When Cu/Mo(2 ML)/Ta(110) (single adatom, pseudomorphic film) is calculated with RPBE (remark: not checked against measurements; the added element's arrangement is assumed), the E<sub>d</sub> (hopping, easiest direction) is 0.256 eV.
When C/Mo(110) (single adatom) is calculated with GGA-PBEsol (remark: the same calculation in r2SCAN+rVV10 missed its lab check on barriers), the E<sub>d</sub> (hopping, easiest direction) is 1.189 eV.
We ran GGA-PBEsol on a lone cobalt adatom on a pseudomorphic Ni monolayer film on Cu(100) (remark: not checked against measurements; the added element's arrangement is assumed) and found that its E<sub>d</sub> (hopping, easiest direction) is 1.104 eV and its surface exchange barrier is 0.495 eV.
When a lone Mo ad-atom directly on GaAs(110), with no layer in between is calculated with rev-vdW-DF2 (remark: the same calculation in r2SCAN+rVV10 missed its lab check on barriers; the search for paths was incomplete; it may sink or react before it hops; a saddle lies slightly off the traced path; it lies within the top layers, so is no ordinary adatom; assumes that the spin changes freely along the path; functionals disagree on its spin), the E<sub>d</sub> (hopping, easiest direction) is 1.062 eV and the E<sub>a</sub> for hopping along the second-fastest diffusion direction is 1.932 eV.
When a single W adatom on one layer of pseudomorphic Pt on W(110) is calculated with GGA-PBEsol (remark: not checked against measurements; the added element's arrangement is assumed), the E<sub>d</sub> (hopping, easiest direction) is 1.316 eV and the surface exchange barrier is 0.484 eV.
We ran rev-vdW-DF2 on one Ag atom adsorbed on Si(111) with each topmost Si atom capped by a single H (remark: the same calculation in r2SCAN+rVV10 missed its lab check on barriers) and found that its E<sub>d</sub> (hopping, easiest direction) is 0.078 eV.
We ran GGA-PBEsol on W/Ru(0001) (single W adatom, 0.25 ML C) (remark: not checked against measurements; the adatom is metastable, as it's lower once it enters or rearranges the surface; it may sink or react before it hops; the added element's arrangement is assumed) and found that its E<sub>d</sub> (hopping, easiest direction) is 1.176 eV.
When a single H adatom on Ir(111) is calculated with r²SCAN+rVV10 (remark: this method missed its lab check on barriers; a lower route may have been missed), the E<sub>d</sub> (hopping, easiest direction) is 0.175 eV.
When a single Rh adatom on a pseudomorphic two-layer Ru film on Rh(111) is calculated with GGA-PBEsol (remark: not checked against measurements; the added element's arrangement is assumed), the E<sub>d</sub> (hopping, easiest direction) is 0.446 eV.